First-principles data

PtRhW₆ [P4/mmm], zinc at the platinum position, on 1 of 4 sublattice sites / DFT-PBEsol / ΔE_sub 1.1 eV
HfS₂SnTe₂ [P3m1], gallium at the tin position, -0.5% biaxial strain in the (0001) plane, 1/4 doping / rev-vdW-DF2 / ΔE_sub -0.7 eV
CSi₃ [R3m], (11-20)-oriented surface, t_film = 5.1 Å / Tersoff (force field) / surface formation energy 1.1 J/m2
zinc-blende GaN [F-43m], (110) surface, 7.9 Å film / DFT (LDA) / electron affinity 4.4 eV; vs experimental value: GaN (wurtzite, P63mc): electron affinity 4.1 eV (298 K)
Bi₂OS₂ [P4/nmm], 2D sheet, N = 2 layers / DFT (LDA) / ionization potential 5.3 eV
Cd₂S₃Te₂Zn₃ [R3m] / Stillinger-Weber (force field) / volume 25 Å^3/atom
Au₂Ta₅Zr [P-4m2] / EAM (force field) / volume 19 Å^3/atom
Nb₂W₃ [C2/m] / DFT-PBEsol / length of lattice vector a 13.19 Å / unit-cell edge length b 4.513 Å / c-axis length 2.759 Å / density 15.06 g/cm³ / nearest-neighbor distance averaged over all atoms 2.728 Å / conventional-cell β 98.02 deg
NbS₂Te₂W [Cm], 2D sheet, N = 2 layers / r2SCAN+D3(BJ) / nearest-neighbor distance averaged over all atoms 2.525 Å / out-of-plane distance between the outermost atoms 9.830 Å / average layer spacing d_avg 6.447 Å
AlN (aluminium nitride) [Fm-3m], (1 1 0)-oriented surface, t_film = 7.2 Å / SCAN / theoretical E_gap 1.1 eV; vs experimental value: bulk AlN (2H, P63mc): band gap 6.2 eV (300 K)
FeAsS (iron sulfarsenide) [P2₁/c], (0 0 1)-oriented surface, t_film = 10.5 Å / PW91 (remark: doubtful) / electron work function 4.6 eV
C14 Mn₂Ti / DFT-PBE / density of electronic states g(E) within roughly 0.4 eV on either side of the Fermi level 1.334 states/eV per atom
alpha-scandium, (0001)-oriented surface, t_film = 20.3 Å / DFT-PBE / density of electronic states g(E) within roughly 0.2 eV on either side of the Fermi level 2.253 states/eV per atom
SnO₂ (stannic oxide) [I4/m], (1 0 0)-oriented surface, t_film = 16.2 Å / HSE06@PBE / electron affinity 6.4 eV; vs experimental value: SnO2 (P42/mnm): electron affinity 4.8 eV
WB₄ (tungsten tetraboride) [Immm], neutral vacant boron site, biaxial ε∥ = +1.5% on (001), 40 atoms/cell / DFT-PBEsol / mean radial displacement of the defect's first coordination shell (positive outward) 0.097 Å / largest host-atom relaxation distance 0.206 Å
Ag₂Y [I4/mmm], (1 0 0)-oriented surface, t_film = 5.4 Å / DFT-PBE / electron work function 3.6 eV